{"formula": "gaseous BF3(PMe3)", "case": "name: trifluoro(trimethylphosphine)boron", "xc": "G0W0@ωB97X-D3(BJ)//ωB97X-D3(BJ)", "remark": "not checked against measurements", "ionisation energy of occupied level 14, counted from the highest, degenerate levels grouped [eV]": 23.6, "ionisation energy of occupied level 15, counted from the highest, degenerate levels grouped [eV]": 25.6, "ionisation energy of occupied level 16, counted from the highest, degenerate levels grouped [eV]": 35.6, "ionisation energy of occupied level 17, counted from the highest, degenerate levels grouped [eV]": 36.7}
{"formula": "gaseous GaCl2(NMe2)", "case": "name: dichloro(dimethylamido)gallium", "xc": "G0W0@ωB97X-D3(BJ)//ωB97X-D3(BJ)", "remark": "not checked against measurements", "ionisation energy of occupied level 14, counted from the highest, degenerate levels grouped [eV]": 23.3, "ionisation energy of occupied level 15, counted from the highest, degenerate levels grouped [eV]": 24.6, "ionisation energy of occupied level 16, counted from the highest, degenerate levels grouped [eV]": 25.1, "ionisation energy of occupied level 17, counted from the highest, degenerate levels grouped [eV]": 27.0, "ionisation energy of occupied level 18, counted from the highest, degenerate levels grouped [eV]": 27.3, "ionisation energy of occupied level 19, counted from the highest, degenerate levels grouped [eV]": 27.4}
{"formula": "gaseous Hmmp", "case": "name: 1-methoxy-2-methyl-2-propanol", "xc": "G0W0@ωB97X-D3(BJ)//ωB97X-D3(BJ)", "remark": "not checked against measurements", "ionisation energy of occupied level 14, counted from the highest, degenerate levels grouped [eV]": 21.4, "ionisation energy of occupied level 15, counted from the highest, degenerate levels grouped [eV]": 22.5, "ionisation energy of occupied level 16, counted from the highest, degenerate levels grouped [eV]": 23.4, "ionisation energy of occupied level 17, counted from the highest, degenerate levels grouped [eV]": 25.2, "ionisation energy of occupied level 18, counted from the highest, degenerate levels grouped [eV]": 31.2, "ionisation energy of occupied level 19, counted from the highest, degenerate levels grouped [eV]": 32.3}
{"formula": "gaseous Ga(C5Me5)", "case": "name: (pentamethylcyclopentadienyl)gallium", "xc": "G0W0@ωB97X-D3(BJ)//ωB97X-D3(BJ)", "remark": "not checked against measurements", "ionisation energy of occupied level 14, counted from the highest, degenerate levels grouped [eV]": 22.6, "ionisation energy of occupied level 15, counted from the highest, degenerate levels grouped [eV]": 22.9, "ionisation energy of occupied level 16, counted from the highest, degenerate levels grouped [eV]": 24.4, "ionisation energy of occupied level 17, counted from the highest, degenerate levels grouped [eV]": 24.5, "ionisation energy of occupied level 18, counted from the highest, degenerate levels grouped [eV]": 24.6, "ionisation energy of occupied level 19, counted from the highest, degenerate levels grouped [eV]": 26.9}
{"formula": "gaseous GaMe2(dmp)", "case": "name: (3-dimethylaminopropyl)dimethylgallium", "xc": "G0W0@ωB97X-D3(BJ)//ωB97X-D3(BJ)", "remark": "not checked against measurements", "ionisation energy of occupied level 14, counted from the highest, degenerate levels grouped [eV]": 17.0, "ionisation energy of occupied level 15, counted from the highest, degenerate levels grouped [eV]": 18.9, "ionisation energy of occupied level 16, counted from the highest, degenerate levels grouped [eV]": 20.5, "ionisation energy of occupied level 17, counted from the highest, degenerate levels grouped [eV]": 20.9, "ionisation energy of occupied level 18, counted from the highest, degenerate levels grouped [eV]": 21.2, "ionisation energy of occupied level 19, counted from the highest, degenerate levels grouped [eV]": 22.1}
{"formula": "gaseous AlCl2(OEt)", "case": "name: dichloro(ethoxo)aluminium", "xc": "G0W0@ωB97X-D3(BJ)//ωB97X-D3(BJ)", "remark": "not checked against measurements", "ionisation energy of occupied level 14, counted from the highest, degenerate levels grouped [eV]": 31.0}
{"formula": "gaseous [ZnF2]2", "case": "name: zinc difluoride dimer", "xc": "G0W0@ωB97X-D3(BJ)//ωB97X-D3(BJ)", "remark": "not checked against measurements", "ionisation energy of occupied level 14, counted from the highest, degenerate levels grouped [eV]": 35.0, "ionisation energy of occupied level 15, counted from the highest, degenerate levels grouped [eV]": 36.9}
{"formula": "gaseous GaCp3", "case": "name: tris(cyclopentadienyl)gallium", "xc": "G0W0@ωB97X-D3(BJ)//ωB97X-D3(BJ)", "remark": "not checked against measurements", "ionisation energy of occupied level 14, counted from the highest, degenerate levels grouped [eV]": 22.2, "ionisation energy of occupied level 15, counted from the highest, degenerate levels grouped [eV]": 25.8, "ionisation energy of occupied level 16, counted from the highest, degenerate levels grouped [eV]": 26.5}